Computed values

amorphous-phase Hf₂Si₂O₅N₂, reaction Si-O + H2O → Si-OH + H-O of one molecule with one Si-O bond, for cleavage of one 1.62 Å bond chosen for its low transition- and final-state energies, with attack on Si bound to 3 O and 1 N, the leaving O bridging 2 Si at 132° by transition-state theory on r2SCAN+rVV10 (remark: not checked against measurements; a learned potential made the glass; other bonds change too; the search is unsure in glasses with a metal; rough, as the saddle's unstable mode wasn't resolved; includes a lasting rearrangement of the glass; no tunnelling or back reaction) -> base-10 logarithm of the per-bond reaction rate in s⁻¹ under equilibrium with the gas phase (p = 1 bar, T = 400 °C) 0.3, base-10 logarithm of the per-bond reaction rate in s⁻¹ under equilibrium with the gas phase (p = 1 bar, T = 900 °C) 3.6
amorphous-phase GeS₂, reaction Ge-S + HF → Ge-F + H-S of one molecule with one Ge-S bond, one site chosen for a low-lying TS, d(Ge–S) = 2.25 Å, ∠Ge–S–Ge = 104°, 4 S on the attacked Ge, 2 Ge on the leaving S by transition-state theory on r2SCAN+rVV10 (remark: not checked against measurements; a learned potential made the glass; other bonds change too; the highest of 2 saddles; rough, as the saddle's unstable mode wasn't resolved; includes a lasting rearrangement of the glass; a higher saddle may lie on the way; no tunnelling or back reaction) -> base-10 logarithm of the per-bond reaction rate in s⁻¹ under equilibrium with the gas phase (p = 1 bar, T = 400 °C) 6.0, base-10 logarithm of the per-bond reaction rate in s⁻¹ under equilibrium with the gas phase (p = 1 bar, T = 900 °C) 6.3
a-Si:H (10% H, H₁₂Si₁₀₈ cell), reaction Si-H + H2 → Si-H + H2 of one molecule with one Si-H bond, at one 1.49 Å bond picked as typical, with the attacked Si bonded to 1 H and 3 Si, and the leaving H to 1 Si by transition-state theory on r2SCAN+rVV10 (remark: not checked against measurements; a learned potential made the glass; other bonds change too; some cells of the glass have a lower form; may be several orders of magnitude too high; no tunnelling or back reaction) -> base-10 logarithm of the per-bond reaction rate in s⁻¹ under equilibrium with the gas phase (p = 1 bar, T = 25 °C) -35.3
silicon-rich hydrogenated amorphous silicon nitride (SiN:H) with 13% H (modelled as Si52N56H16), reaction Si-N + H2O → Si-OH + H-N of one molecule with one Si-N bond, at one 1.73 Å bond picked as typical, with the attacked Si bonded to 1 H, 2 N and 1 Si, and the leaving N to 3 Si at angles of 108° and 127° to the bond by transition-state theory on r2SCAN+rVV10 (remark: not checked against measurements; the glass is a bond-switching model; other bonds change too; the attacked bond doesn't fully break; no tunnelling or back reaction) -> base-10 logarithm of the per-bond reaction rate in s⁻¹ under equilibrium with the gas phase (p = 1 bar, T = 400 °C) -4.9, base-10 logarithm of the per-bond reaction rate in s⁻¹ under equilibrium with the gas phase (p = 1 bar, T = 900 °C) -0.8
Si₃₆N₂₂C₂₈H₅₄ model of a-SiCN:H at 39 at% H, reaction Si-CH3 + NH3 → Si-NH2 + CH4 of one molecule with one Si-CH3 bond, one bond chosen as representative, 1.87 Å long, coordination 2 N + 2 C at the attacked Si and 3 H + 1 Si at the leaving C, angles to the bond at that C 107°, 111°, 115° by transition-state theory on r2SCAN+rVV10 (remark: not checked against measurements; the glass is a bond-switching model; other bonds change too; may be several orders of magnitude too high; no tunnelling or back reaction) -> base-10 logarithm of the per-bond reaction rate in s⁻¹ under equilibrium with the gas phase (p = 1 bar, T = 25 °C) -32.4
amorphous-phase HfO₂, reaction Hf-O + NH3 → Hf-NH2 + H-O of one molecule with one Hf-O bond, one typical site: 2.2 Å bond, attacked Hf with 6 O neighbors, leaving O with 4 Hf neighbors, angles to the bond 99°, 102° and 105° by transition-state theory on r2SCAN+rVV10 (remark: not checked against measurements; a learned potential made the glass; other bonds change too; may be several orders of magnitude too high; the search is unsure in glasses with a metal; the attacked bond doesn't fully break; no tunnelling or back reaction) -> base-10 logarithm of the per-bond reaction rate in s⁻¹ under equilibrium with the gas phase (p = 1 bar, T = 25 °C) -37.6